1. thermal ALD of platinum films on the Pt(111) substrate by sequential exposures to [Pt(acac)2] and HCOOH, doses: 10 Pa for 2 s then 100 Pa for 10 s, with 5 s purges, acac: acetylacetonate: a mean-field microkinetic model on optB88-vdW//rev-vdW-DF2 (worse than guessing on published processes) (remark: this model missed its lab check; the model has no sink for the precursor's carbon, so any that stays limits growth; unlimited, CVD-like growth from an endless supply of gas, with solid C favoured) net Pt loading per cycle at T = 300 °C 0.16 atoms/nm², net Pt loading per cycle at T = 400 °C 3.7 atoms/nm²